Computed values

## NpCe2Cs2S6 in C2/m
r²SCAN+rVV10 results
size of the spin moment per cerium atom with spin-orbit interaction included: 0.93 μB
size of the spin moment per neptunium atom with spin-orbit interaction included: 2.85 μB
total spin magnetization with SOC: 4.85 μB per formula unit

## NiPo in P63/mmc
DFT-r2SCAN results
V_zz at the Ni nucleus: -2.69 ×10²¹ V/m²
quadrupole asymmetry parameter for nickel: 0.00
modulus of the nickel nuclear quadrupole coupling e²Qq/h: 10.5 MHz
highest Ni NQR frequency: 5.26 MHz
V_zz at the Po nucleus: 4.83 ×10²¹ V/m²
quadrupole asymmetry parameter for polonium: 0.00